DFT results

With transition-state theory on rev-vdW-DF2//r2SCAN+rVV10, we obtain for the etch step (*O)SiF3 + H2O(g) → *OH + SiF3(OH)(g) (H2O breaking the last Si-O back bond; once the site has reacted with 2 HF) on OH-terminated a-SiO2, 4.1 OH/nm² (at a site where one Si atom starts bonded to F at 1.57, F at 1.57, F at 1.57, O at 1.59 Å, 1.45 nm² cell) (remark: r2SCAN+rVV10 missed its lab check on barriers; one patch of a glass that a learned potential made; one site of one small amorphous model; the surface is metastable, as it has a lower form) a log10 of the rate of crossing the barrier in s⁻¹ (from the gas at 1 Torr, per free site, 250 °C) of -4.8, a log10 of the rate of crossing the barrier in s⁻¹ (from the gas at 1 Torr, per free site, 600 °C) of -2.3, a log10 of the rate constant of crossing the barrier in s⁻¹ (from the adsorbed state, 25 °C) of -10.9, a log10 of the rate constant of crossing the barrier in s⁻¹ (from the adsorbed state, 250 °C) of -1.2 and a log10 of the rate constant of crossing the barrier in s⁻¹ (from the adsorbed state, 600 °C) of 4.0.
With transition-state theory on RPBE//r2SCAN+rVV10, we obtain for the reaction O-H* + MoO2Cl2 → O-MoO2Cl* + HCl (first ligand exchange) on Si0.5Ge0.5(100), with OH on each dimer's Si and H on its Ge, on alternate sides of the row (1.22 nm² cell) (remark: r2SCAN+rVV10 missed its lab check on barriers; one random arrangement of the alloy) a log10 of the rate of crossing the barrier in s⁻¹ (from the gas at 1 Torr, per free site, 100 °C) of -9.7, a log10 of the rate of crossing the barrier in s⁻¹ (from the gas at 1 Torr, per free site, 200 °C) of -7.6, a log10 of the rate of crossing the barrier in s⁻¹ (from the gas at 1 Torr, per free site, 300 °C) of -6.2 and a log10 of the rate of crossing the barrier in s⁻¹ (from the gas at 1 Torr, per free site, 400 °C) of -5.2.